An ordered alloy with zirconium at a site fraction x = 1/16 on the ruthenium sublattice of ruthenium metal [P6_3/mmc] (neutral Ru15Zr cell of symmetry P-6m2) was studied in DFT-PBEsol, where its mean a-axis lattice parameter in terms of the host cell equals 2.712 angstrom and its average lattice parameter c referred to the host unit cell equals 4.308 angstrom.

Within r2SCAN+rVV10, a loss peak (mostly the antisymmetric C-H stretch of CH3 bonded to Si) in the infrared difference spectrum (after less before, reacting groups only, field normal to the surface, 20 cm-1 line width) of the step O-SiMe3* + SiH2Cl2 → O-SiH2Cl* + SiMe3Cl (earlier: SiMe3(NMe2) binds at O-H and loses NMe2 as HNMe2) on α-cristobalite SiO2(101) with 4.9 single silanols per nm² (1.6 nm² cell) (remark: not checked against measurements; the product may have lower forms) is found to have a magnitude of the negative IR difference peak per cell, as the intensity of one line of equal height of 16 km/mol.

A platinum atom occupying a silicon lattice site (Pt_Si) in 4H-silicon carbide (4H polytype, charge +1, spin 1/2, on the hexagonal site of Si, about Cs symmetry, nucleus: Pt with 4 C at 2.01 to 2.07 Å, part of the defect and with the most spin) was studied in DFT-HSE06 (remark: transition-metal guests' couplings missed their lab check; much of the isotropic part may be the PAW potential's error; the orbital term is left out, and may be large), where its platinum-195 hyperfine interaction principal value of least magnitude equals 62.9 MHz, its middle-magnitude principal ¹⁹⁵Pt HFCC equals -913 MHz, its largest-magnitude principal value of the ¹⁹⁵Pt hyperfine tensor equals -1045 MHz and its core-polarization contribution to the isotropic ¹⁹⁵Pt hyperfine coupling equals -377 MHz.

the reaction 3 MoO2Br2(g) + 8 CH3OH(g) → Mo(s) + 2 MoOBr3(g) + 8 HCHO(g) + 4 H2(g) + 4 H2O(g) was studied in optB88-vdW//rev-vdW-DF2 (remark: this method missed its lab check, putting depositions too far uphill), where its electronic reaction energy ΔEr equals 9.77 eV, its Gibbs free energy of reaction at 200 °C and 1 bar partial pressure of each gas equals 3.74 eV, its Gibbs free energy of reaction at 300 °C and 1 bar partial pressure of each gas equals 2.79 eV and its Gibbs free energy of reaction at 400 °C and 1 bar partial pressure of each gas equals 1.82 eV.

Within DD-PBE0, diffusion of the O self-interstitial along the (101) twin boundary in monoclinic HfO2 (charge -2) (remark: the same calculation in r2SCAN missed its lab check; no finite-size charge correction) is found to have an activation energy for migration along [010] of 0.74 eV, an activation energy for migration along [-101] of 0.58 eV and a minimum migration barrier over directions, relative to the bulk value of 0.34 eV.

Within ωB97M-V/SMD//B3LYP-D4, the second transition state in the aqueous oxidation of the Si-H bond of Si(OSiH3)2(SiH3)-H (a cluster model of silicon's native oxide) by H2O2 with NH3 (3 further explicit waters, etchant at 1 mol/L, its parts already together, multistep oxidation; at this point: H-O forms, Si-H breaks, O-O breaks and H transfer) (remark: probably too high, as this functional overestimates saddles with a long O-O bond) is found to have a Wiberg bond order between the central Si and the leaving H of 0.49, an IAO-derived charge of the silicon center of 1.31 e and a leaving H atom charge (IAO) of -0.17 e.

Co on C's site in C [Fd-3m] (charge -2, spin 3/2, about Td symmetry, nucleus: Co with 4 C at 1.78 Å, part of the defect and with the most spin) was studied in r2SCAN on HSE06 geometries (remark: transition-metal guests' couplings missed their lab check; the orbital term is left out, and may be large; in a test radical the isotropic part was over 25% off the all-electron value), where its A_iso(⁵⁹Co) equals -39.4 MHz and its anisotropic ⁵⁹Co hyperfine parameter b (A∥ = a + 2b) equals 0.00 MHz.

an interstitial C atom close to the interface between SiO2 and 4H-SiC(1-100) (1.0 Å into the amorphous SiO2 from interface 2, bonded to 1 C + 3 Si at charge +2, bonded to 1 C + 2 Si at charge -2) was studied in HISS (remark: one site in one model; a metastable level in HSE06; its depth differs with its charge; the same calculation in HSE06 missed its lab check), where its defect level (+2/+1) above EV of 4H-SiC equals 0.56 eV.

Within r2SCAN on r2SCAN+rVV10 geometries, a C atom (bonded to 2 H, N and C; one of 4 alike) of intact adsorbed Hf(NEtMe)4 on clean NiSi(010) slab (Miller indices referred to the Pnma cell with b shortest) (coverage 0.44 per nm²) (remark: the thin slab distorts; the surface is metastable, as it has a lower form; the hole is probably overscreened in this small cell; a charge-transfer final state, so the main line may lie higher) is found to have a Bader charge on C in the core-hole state, including the charge of the hole of -0.75 e and an adsorbate's uptake of Bader electrons in response to core ionisation (overstates the charge transfer) of 0.54.

the aqueous equilibrium [Co(C2H4NO2)(H2O)4]²⁺ ⇌ [Co(C2H4NO2)(OH)(H2O)3]⁺ + H⁺ (ligand, in any protonation state: glycinate) was studied in r2SCAN-D4/SMD//B3LYP-D4 with 12 explicit outer waters (remark: the same calculation in ωB97M-V/SMD missed its lab check; the method's mean absolute error on like measurements is 2.6 log units), where its pK_a at 25 °C equals 6.1.

cleavage of CO2* into CO* and O* on Ir(211) with 7.3 CO per nm² preadsorbed (1.09 nm² cell) was studied in harmonic transition-state theory on rev-vdW-DF2 (remark: this method missed its lab check on clean surfaces' barriers; the layer rearranges into a lower form than its reference; the layer has a lower arrangement that the search missed; the barrier may be too high, as the path starts above the reactants' lowest state; counts from the reactant's rearranged layer), where its log10 of the rate constant of the forward reaction in s⁻¹ at 200 °C equals 4.4, its log10 of the rate constant of the forward reaction in s⁻¹ at 300 °C equals 6.0 and its log10 of the rate constant of the forward reaction in s⁻¹ at 400 °C equals 7.2.

HF adsorption on the Ru/Si-terminated CsCl-type RuSi(110) surface bearing 14.4 F per nm² (0.97 nm² cell) was studied in rev-vdW-DF2 (remark: this method missed its lab check on clean surfaces; the surface itself rearranges; the layer rearranges into a lower form than its reference; an adsorbed state may be short-lived; the layer has a lower arrangement that the search missed; the search may have missed a lower arrangement of the layer; may include a further rebuilding of the surface; the layer is metastable), where its surface binding energy of the adsorbate, Eb (negative if bound) equals -0.31 eV.

Within r2SCAN+rVV10//rev-vdW-DF2, the reaction RhH(CO)4* → RhH(CO)3* + CO* on Rh(111) precovered with 7.9 CO per nm² (1.01 nm² cell) (remark: the same calculation in rev-vdW-DF2 missed its lab check on clean surfaces' barriers; a bond is so stretched that an adsorbate may be little more than its pieces; a ligand is bound by another atom than usual; a pose with a barely broken bond is lower; an adsorbed state may be short-lived; the saddle has no imaginary mode on a rigid slab; the slab's lower magnetic state isn't used) is found to have a reaction barrier measured from the adsorbed reactant of 0.04 eV.

the gas-phase ion-pair formation e⁻ + La(NEtMe)2(OH) → La(NEtMe)(OH)⁺ + NEtMe⁻ + e⁻ was studied in ωB97M-V//ωB97X-D3(BJ) (remark: not checked against measurements), where its 0 K thermochemical threshold energy equals 7.44 eV.

an isolated slab of 6 cation layers cleaved from bulk rutile GeO2 (P42/mnm) along the (101) plane (2×1 cell, with 1 × (O replaced by 2 Cl) on each face per 46 Å² cell) was studied in one-shot HSE06 on r2SCAN+rVV10 orbitals and geometries (remark: not checked against measurements), where its specific surface energy (mean of both faces, relative to the crystal and free HCl and H2O at 0 K) equals 1.2 J/m², its relative energy with respect to bulk rutile (P42/mnm) and isolated HCl and H2O molecules at 0 K equals 282.3 meV per cation, its surface reaction energy for HCl on the bare film, per O swapped for 2 Cl with H2O eliminated (negative if downhill) equals -1.244 eV and its IE shift vs. bare film (from bulk Ev, avg. of both faces) equals 0.55 eV.

Within DFT-HSE06, a V_O–2H complex near the o-Hf0.5Zr0.5O2(100)/a-SiO2 interface (5.7 Å into the amorphous SiO2 from interface 1) (remark: one site in one model) is found to have a total spin magnetic moment (q = 0) of 0.00 μ_B.

Within ωB97M-V/SMD//B3LYP-D4 with no outer waters, aqueous [Zr(C4H5NO4)(OH)2(H2O)2] (distorted pentagonal bipyramidal, singlet, ligand bound by 1 amine N and 2 carboxyl O; ligand, in any protonation state: L-aspartate) is found to have a smallest Wiberg bond index for carboxy O atoms bound to Zr of 0.46, a largest Wiberg bond index between Zr and a carboxyl O of the ligand of 0.49, a Zr–ligand Wiberg bond order (amine N donor) of 0.35, a lowest Zr–OH Wiberg bond index of 0.81, a WBI_max(Zr–OH) of 0.88 and a WBI_min(Zr–OH2) of 0.28.

An O atom (of a hydroxyl; neighbours Ga at 1.96 Å (which has 3 O), Zn at 2.01 Å (5 O), Zn at 2.20 Å (4 O); H at 1.000 Å; 1.0 Å from the defect) at an O vacancy holding two H (charge +2; as one H on metal and a hydroxyl; the missing O was bonded to 2 Ga and 2 Zn; nearest metals Zn at 1.5 Å, Ga at 1.9 Å, Zn at 2.2 Å, Ga at 2.3 Å and Ga at 3.3 Å) in amorphous 1:3:2 indium-gallium-zinc oxide was studied in LAK on r2SCAN geometries (remark: such values missed their lab check; a learned potential made the glass), where its oxygen-17 quadrupolar coupling C_Q equals -3.80 MHz and its asymmetry parameter η of the electric field gradient tensor equals 0.70.

The ligand transfer F* + AlCl(CH3)2 → CH3* + AlFCl(CH3), which hands CH3 to a top Zr atom (originally bonded to 5 F and 3 O; already with 1 CH3 in place of as many F) on fluorine-terminated m-ZrO2(-111) with a F surface density of 18.0 nm⁻² (1.33 nm² cell) was studied in r2SCAN+rVV10 (remark: not checked against measurements; the starting surface has a lower form; the surface is metastable, as it has a lower form), where its binding energy of the reactant on the surface before reaction (negative if bound) equals -1.49 eV and its energy change of reaction, separated reactants to products after desorption equals 0.77 eV.

Within ωB97M-V//ωB97X-D3(BJ), an intermediate of the gas-phase ligand exchange Co(Me-amd)2 + AlCl3 → Co(Me-amd)Cl + Al(Me-amd)Cl2 (quartet, with both the old and the new bonds; Me-amd: N,N'-dimethylacetamidinate) (remark: not checked against measurements) is found to have a relative enthalpy ΔH at 298 K (isolated reactants taken as zero) of -228.5 kJ/mol.

W on In's site next to Zn on Ga's site in InGaZnO4 [P2/m] (with its cations ordered, on the In site with 6 O neighbours at a mean 2.19 Å, net spin 1 μB at charge +1 and 2 μB at charge 0, in a metastable form at charge +1) was studied in HSE06 + one-dimensional multiphonon theory (remark: other routes probably dominate; such values missed their lab check badly, and real capture can be far faster), where its direct MPE electron capture cross section at room temperature (initial charge +1) equals 1.6e-17 cm², its direct MPE electron capture cross section at 150 K (initial charge +1) equals 1.4e-18 cm², its direct MPE electron capture cross section at 450 K (initial charge +1) equals 5.3e-17 cm², its Cn (300 K, direct multiphonon capture, defect charge q = +1 before capture) equals 3.8e-10 cm³/s and its apparent activation energy for thermally activated electron capture, from σn(T) near 300 K, capture at charge +1 equals 0.09 eV.

a metal-ferroelectric-metal stack of (001)-oriented P4mm PbTiO3 and Pt(001) electrodes at zero bias (17 cation planes thick, ending in PbO, fcc Pt strained to fit the film, abrupt single-domain model, with Ba in place of all the outermost cations at its top interface, polarized toward the top interface) was studied in TASK on r2SCAN+rVV10 geometries (remark: the same calculation in HSE06 missed its lab check; carriers spilled into the film in r2SCAN+rVV10, so barriers and fields reflect a pinned band edge, not the interface), where its electron barrier Φe at the interface with negative bound polarization charge equals 1.43 eV, its conduction-band offset from the electrode Fermi level (P toward the interface) equals 0.00 eV, its Schottky barrier for holes ΦBp (P away from the contact) equals 1.07 eV and its Schottky barrier for holes ΦBp (P toward the contact) equals 2.50 eV.

Within PBE0-D3(BJ) on r2SCAN+rVV10 geometries, the reaction Si-CH3 + HBr → Si-Br + CH4 of one molecule with one Si-CH3 bond in porous organosilicate glass (SiCOH) with two methyl groups to three Si (modelled as Si27C18O45H54) (mean over 3 typical bonds) (remark: barely checked against measurements; the glass is a bond-switching model; probably about 0.2 eV too low, to judge by coupled cluster on molecules) is found to have a reaction barrier measured from the free molecule and the empty glass of 1.57 eV and an energy barrier relative to the most stable pre-reaction complex at the bond of 1.96 eV.

Within DFT-HSE06, the tantalum–gallium complex (Ta_Sn–Ga_Sn) in tetragonal rutile stannic oxide (in its lowest form at each charge) (remark: not checked against measurements) is found to have a formation energy relative to the unstrained crystal at -1.5% hydrostatic volume strain, defect charge 0 of -129 meV, a formation energy relative to the unstrained crystal at +1.5% hydrostatic volume strain, defect charge 0 of 122 meV, a ΔE_form (-2% biaxial strain, (001) plane, q = 0) of -164 meV, a ΔE_form (+2% biaxial strain, (001) plane, q = 0) of 122 meV, a strain-induced shift in formation energy for charge state q = 0, uniaxial stress along [100], ε = -1% of -14 meV and a strain-induced shift in formation energy for charge state q = 0, uniaxial stress along [100], ε = +1% of 16 meV.